First-principles data

Within ωB97M-V//r2SCAN+rVV10 with a CCSD(T) cluster correction, the etch step (*CH2)(*O)2SiF + HF(g) → (*O)2SiF2 + *CH3 (HF breaking the Si-C back bond; CH2 in place of one of the site's O neighbours) on hydroxylated low-cristobalite SiO2(101) with 4.9 non-geminal silanols per nm² (1.63 nm² surface cell) (remark: r2SCAN+rVV10 missed its lab check on barriers) is found to have a forward activation barrier starting from the adsorbed reactant of 2.57 eV, a transition state energy with respect to the separated reactants of 1.95 eV and an energy barrier for the back reaction of 2.53 eV.